Simulation summary

Crystal & Space group & Case & Functional & Remark & Substitution energy [eV] \\
\hline
In$_2$CuAu$_7$Sb$_2$ & Fmmm & $\mathrm{Ag_{Au}}$ center (6-fold site), 1 out of 14 & r2SCAN meta-GGA & - & 0.6 \\
CoZr$_3$Si$_3$ & C2/m & $\mathrm{Ta_{Zr}}$ center (7-fold site), 1 out of 18 & r2SCAN meta-GGA & - & 1.1 \\
BaCuBi & P63/mmc & Sn substituting for Bi, 1 in 8 & r2SCAN meta-GGA & - & 0.6 \\
V$_2$Mo$_2$S$_7$Se & P1 & $\mathrm{Br_{S}}$ center (site 1 of 7), 1 out of 14 & MS-PBEl & doubtful: it includes the strain energy of another functional's geometry & 0.0 \\
Cu$_2$SiS$_3$ & Cmc2$_1$ & $\mathrm{Sn_{Cu}}$ center, 1 out of 12 & r2SCAN+rVV10 & - & 2.6 \\
Sc$_4$NS & C2/m & $\mathrm{B_{N}}$ center, 1 out of 6 & r2SCAN meta-GGA & - & 3.1 \\
Y$_4$AsSe$_3$ & Pm$\bar{3}$m & $\mathrm{Te_{Se}}$ center, 1 out of 12 & PET-MAD-S 1.6 (machine-learned potential) & - & 1.2 \\
In2PAs & R3m & C substituting for P (site 1 of 4), 1 in 12 & DFT-LDA & doubtful: it includes the strain energy of another functional's geometry & 3.5 \\